1. Cd2MgO5Zn2 in C2/m, no. 12: DFT (PBE) average O-site bond length (6 nearest neighbors) 2.265 angstrom